Formula; Case; Theory; Remark; Mean electron affinity χ of the two faces, referenced to the bulk conduction band minimum [eV]
unsupported (110) nanosheet comprising 3 cationic layers of orthorhombic Pbcn-Hf0.5Zr0.5O2; clean slab, Hf and Zr on alternating planes, indexed to a 5.0 × 5.7 × 5.2 Å bulk cell; r2SCAN+rVV10; "not checked against measurements; the k-mesh can miss a band edge"; 1.75
unsupported (100) nanosheet comprising 4 cationic layers of orthorhombic Pca21-HfO2; polar axis ∥ c, double-sided H2O adsorption at 2 per 25 Å² per face; one-shot HSE06 on r2SCAN+rVV10 orbitals and geometries; "not checked against measurements; sensitive to the arrangement of H; the k-mesh can miss a band edge"; 0.38
free-standing ZrO2 slab (parent phase: antipolar orthorhombic Pbca, orientation: (100), cation layers: 6); Miller indices refer to a 10.1 × 5.3 × 5.1 Å cell, 1×2 supercell, clean surfaces; r2SCAN+rVV10; "not checked against measurements; the k-mesh can miss a band edge"; 3.41